Simulation summary

ZnPbSeTe (P3m1, No. 156); DFT-HSE06; calculated minimum direct band gap 1.569 eV; hole eff. mass (directional harmonic avg.) 0.373 m_e
orthorhombic AgCNS, +1% uniaxial strain along [001]; evGW0@r2SCAN; calculated minimum direct band gap 4.029 eV
VPt2S6 (R-3, No. 148), spins alternating (0001) planes; DFT (LDA); highest spin magnetic moment among all atomic sites 1.134 μ_B
Heusler FeCo2Ge; DFT-PBEsol; volume per atom 11.3 Å³/atom
VCdBr4 (C2/m, No. 12), spins 120° spiral; PBEsol+U; calculated band gap Eg 1.84 eV
AuNi2InSn4 (P-3m1), +0.5% biaxial strain in the (11-20) plane; DFT-HSE06; calculated band gap Eg 0.00 eV
PdCo2Ge2 (P4/mbm, No. 127); DFT-r2SCAN; length of lattice vector a 6.824 Å; c-axis lattice parameter 2.720 Å; theoretical density 9.689 g/cm³; average nearest-neighbour interatomic distance 2.440 Å
MgMn3Hg2Te6 (C2, No. 5); DFT-HSE06; total magnetic moment per atom 1.25 Bohr magnetons per atom
AlB2-type yttrium disilicide, +2.25% shear strain between [1-100] and [11-20]; DFT (LDA); DOS near EF (about ±0.2 eV) 0.581 states/eV per atom; mean Fermi speed 6.814 10⁵ m/s
carbon disulfide (Pnma, No. 62), at 1.5 GPa; r2SCAN+D3(BJ)-ATM; volume per atom 22.7 Å³/atom
BaLaFeRuO6 (P-421m, No. 113); SevenNet-0 (machine-learned potential); highest Γ-point phonon frequency of the simulation cell 607.8 cm-1; ΔE vs. I-4 order 3.967 meV atom⁻¹
Ba3FeSn2O9 (P-3m1, No. 164); MS1; total magnetic moment per atom 0.27 Bohr magnetons per atom